| crystal | system | theory | remark | Bader charge of the attacked Zn [e] | Bader charge of the leaving O [e] | Bader charge of the molecule's O [e] | Bader charge of the transferred H [e] |
|---|---|---|---|---|---|---|---|
| a-Zn2SiO4 | reaction Zn-O + CH3OH → Zn-OCH3 + H-O of one molecule with one Zn-O bond, at one 1.94 Å bond picked for a low transition state, with the attacked Zn bonded to 4 O, and the leaving O to 1 Si and 2 Zn at angles of 91° and 164° to the bond, at the transition state | r²SCAN+rVV10 | a learned potential made the glass; other bonds change too; the attacked bond doesn't fully break | 1.39 | -1.50 | -1.20 | 0.66 |